DFT results

Formula; Symmetry; System; Functional; Remark; Result
tetragonal YCo4Ga8; I4/mmm, No. 139; -; DFT (PBEsol); -; electronic density of states near the Fermi level (within about 0.4 eV) 0.727 states/eV per atom
Au4In3Sb; I4/mmm; -; r²SCAN+SOC; doubtful; electronic density of states near the Fermi level (within about 0.4 eV) 0.338 states/eV per atom
Ti3Nb2C2N3; I4/mmm; -; DFT (PBEsol); -; bulk modulus 302 GPa
tetragonal NbWMo(100); I4mm, No. 107; film 11.1 angstroms in thickness; DFT (PBEsol); -; electronic density of states near the Fermi level (within about 0.2 eV) 0.905 states/eV per atom
monoclinic BiInSb2Te6; Pm, No. 6; -; r²SCAN+rVV10; doubtful: the gap is so narrow that the bands may be crossed or inverted; theoretical minimum vertical band gap 0.741 eV
monoclinic Ti3TaAl4; C2/m, No. 12; Zn-on-Al substitution (site 1 of 2), substituted fraction x = 1/16; optB88-vdW; doubtful: it includes the strain energy of another functional's geometry; substitution energy 0.50 eV
monoclinic Ta4W3Mo4(110); C2/m, No. 12; film 8.9 angstroms in thickness; DFT (PBEsol); -; surface energy σ 3.29 J/m²
orthorhombic Cu2Al(001); Cmcm, No. 63; film 8.5 angstroms in thickness; WC; -; electronic density of states near the Fermi level (within about 0.2 eV) 0.368 states/eV per atom
rhombohedral Ti6Ni7; R-3m, No. 166; -; DFT (PBEsol); -; electronic density of states near the Fermi level (within about 0.4 eV) 1.120 states/eV per atom
anatase (TiO2); -; Zn-on-Ti substitution, substituted fraction x = 1/10; r2SCAN meta-GGA; -; substitution energy 9.81 eV
orthorhombic CaSnO3; Pnma, No. 62; -; DFT (PBEsol); -; theoretical minimum vertical band gap 2.717 eV
FeCoNi6; Fm-3m; -; r2SCAN meta-GGA; -; "stiffness matrix element C44 148.2 GPa; largest single-site spin moment (m_max) 3.212 μ_B; ν_H 0.285; longitudinal acoustic velocity (polycrystalline average) 6.314 km s⁻¹; v_t (polycrystal) 3.463 km s⁻¹; Θ_D (elastic) 520.8 K"
Hf2Sn; -; (001) film, about 14 Å thick, with Ti for the outermost Hf; DFT (PBEsol); -; theoretical band-gap energy 0.00 eV
cubic RhNiCuGa; F-43m, No. 216; -; r2SCAN meta-GGA; -; V/N 12.3 A^3/atom
hexagonal Ti4GeC2Bi; P-6m2, No. 187; neutral Ti on the Bi site, 32-atom cell, chemical potentials of the pure elements; DFT (PBEsol); doubtful; formation energy -0.24 eV
tetragonal AgBiW2O8; I-4, No. 82; neutral native O interstitial, 24-atom supercell; r²SCAN-L; -; "theoretical largest eigenvalue gap in the neighborhood of the Fermi level 2.340 eV; theoretical energy gap between occupied and unoccupied states 0.351 eV"